DFT results

Crystal & Symmetry & Case & Functional & Remark & Result \\
\hline
tetragonal Ir$_2$LaAs$_2$ & P4/nmm & r2SCAN lattice parameters and atomic positions & r2SCAN with spin–orbit coupling & - & G/A (ballistic) across (001) 0.266 ×10¹⁵ S/m²; G/A (ballistic) across (100) 0.397 ×10¹⁵ S/m²; G/A (ballistic) across (110) 0.371 ×10¹⁵ S/m²; G/A (ballistic) across (101) 0.390 ×10¹⁵ S/m²; G/A (ballistic) across (111) 0.369 ×10¹⁵ S/m² \\
PtAg3 & Pm-3m & - & r2SCAN with spin–orbit coupling & not checked against measurements & G/A (ballistic) across (001) 0.655 ×10¹⁵ S/m²; G/A (ballistic) across (110) 0.694 ×10¹⁵ S/m²; G/A (ballistic) across (111) 0.686 ×10¹⁵ S/m²; direction-averaged specific Sharvin conductance 0.672 ×10¹⁵ S/m² \\
NbIr3 & Pm-3m & r2SCAN structure & r2SCAN & - & G/A (ballistic) across (001) 0.610 ×10¹⁵ S/m²; G/A (ballistic) across (110) 0.578 ×10¹⁵ S/m²; G/A (ballistic) across (111) 0.591 ×10¹⁵ S/m² \\
LiCu2Si & Fm-3m & r2SCAN structure & LAK & - & G/A (ballistic) across (001) 0.806 ×10¹⁵ S/m²; G/A (ballistic) across (110) 0.810 ×10¹⁵ S/m²; G/A (ballistic) across (111) 0.835 ×10¹⁵ S/m² \\